Simulation summary

At the DFT-PBEsol level, a neutral N-site vacancy (next to 3 Ta and 3 W) in Ta₂WCN₂ (P3m1) (24 atoms/cell) shows a density of states within about 0.4 eV of the Fermi energy of 0.330 states/eV per atom.